Calculated properties

With ωB97M-V/SMD//B3LYP-D4, we obtain for the aqueous oxidation of the Ge-H bond of GeH(GeH3)2-H (a cluster model of germanium) by peracetic acid with HF (3 extra explicit H2O, preassociated etchant at 1 mol/L, concerted oxidation) (remark: this method missed its lab check; probably too high, as this functional overestimates saddles with a long O-O bond) a Gibbs energy of the transition state relative to the separated reactants (Ge-O forms, H-O forms, Ge-H breaks and O-O breaks, 25 °C) of 123.4 kJ/mol. Calculations on Mg substituting for Sc at the Σ5 (210)[001] symmetric tilt grain boundary in L1_2-Al$_3$Sc (1 solute atom per 1.12 nm²) with RPBE (remark: not checked against measurements) yield a Rice-Wang change in the work of separation per solute atom (negative if embrittling) (solute at its most stable site on either fracture surface) of -0.47 eV.